Computed values

tetragonal intermetallic La4RhAg3 (P4/mmm) / DFT-r2SCAN / silver 4d occupation number per atom: 9.7 / Ag 4d-band center vs. EF (occupied states): -5.10 eV
half-Heusler NiLuSb (F-43m) / DFT-r2SCAN / antimony 5s occupation number per atom: 1.4 / DOS-weighted average of E − E_VBM over occupied Sb 5s states: -10.28 eV / antimony 5p occupation number per atom: 3.7 / DOS-weighted average of E − E_VBM over occupied Sb 5p states: -3.62 eV
tetragonal La2Co4InGe3 (lanthanum cobalt indium germanide) (P-4m2) / DFT-r2SCAN / indium 5s occupation number per atom: 1.2 / In 5s-band center vs. EF (occupied states): -5.99 eV / indium 5p occupation number per atom: 2.2 / In 5p-band center vs. EF (occupied states): -3.46 eV / germanium 4s occupation number per atom: 1.4 / Ge 4s-band center vs. EF (occupied states): -8.91 eV
LaIr2Al3 (Cmcm) / DFT-r2SCAN / lanthanum 5d occupation number per atom: 2.2 / La 5d-band center vs. EF (occupied states): -2.32 eV / lanthanum 4f occupation number per atom: 0.2 / La 4f-band center vs. EF (occupied states): -1.73 eV / iridium 5d occupation number per atom: 8.2 / Ir 5d-band center vs. EF (occupied states): -3.05 eV
orthorhombic Y4Bi3P (yttrium bismuth phosphide) (Cmmm) / r2SCAN+rVV10 / yttrium 4d occupation number per atom: 1.9 / bismuth 6s occupation number per atom: 1.6 / Bi 6s-band center vs. EF (occupied states): -10.81 eV / bismuth 6p occupation number per atom: 3.8 / Bi 6p-band center vs. EF (occupied states): -2.25 eV / phosphorus 3p occupation number per atom: 4.1
orthorhombic intermetallic VRh (Cmmm) / DFT-r2SCAN / vanadium 3d occupation number per atom: 3.8 / V 3d-band center vs. EF (occupied states): -2.07 eV / rhodium 4d occupation number per atom: 8.2 / Rh 4d-band center vs. EF (occupied states): -3.41 eV
orthorhombic intermetallic PtSn (Pnma) / DFT-r2SCAN / platinum 5d occupation number per atom: 9.1 / Pt 5d-band center vs. EF (occupied states): -3.92 eV / tin 5s occupation number per atom: 1.5 / Sn 5s-band center vs. EF (occupied states): -8.08 eV / tin 5p occupation number per atom: 2.6 / Sn 5p-band center vs. EF (occupied states): -4.26 eV
triclinic Na10Co4O9 (sodium cobalt oxide) (P-1) / r2SCAN+U / cobalt 3d occupation number per atom: 7.2 / DOS-weighted average of E − E_VBM over occupied Co 3d states: -3.05 eV / oxygen 2p occupation number per atom: 5.3 / DOS-weighted average of E − E_VBM over occupied O 2p states: -2.36 eV
orthorhombic intermetallic La2Ni9Zn (Cmmm) / DFT-r2SCAN / zinc 3d occupation number per atom: 9.9 / Zn 3d-band center vs. EF (occupied states): -7.35 eV
hexagonal Rh6In3Sn2B2 (rhodium indium tin boride) (P-62m) / DFT-r2SCAN / tin 5s occupation number per atom: 1.4 / Sn 5s-band center vs. EF (occupied states): -7.22 eV / tin 5p occupation number per atom: 2.4 / Sn 5p-band center vs. EF (occupied states): -3.01 eV / boron 2p occupation number per atom: 2.3 / B 2p-band center vs. EF (occupied states): -4.41 eV
orthorhombic intermetallic Nb3FeRu2 (Cmmm) / DFT-r2SCAN / niobium 4d occupation number per atom: 4.1 / Nb 4d-band center vs. EF (occupied states): -3.05 eV / iron 3d occupation number per atom: 6.7 / Fe 3d-band center vs. EF (occupied states): -2.44 eV / ruthenium 4d occupation number per atom: 7.2 / Ru 4d-band center vs. EF (occupied states): -3.42 eV
hexagonal intermetallic Gd3Mg3CuIn2 (P-62m) / DFT-r2SCAN / indium 5s occupation number per atom: 1.3 / In 5s-band center vs. EF (occupied states): -5.56 eV / indium 5p occupation number per atom: 2.9 / In 5p-band center vs. EF (occupied states): -1.50 eV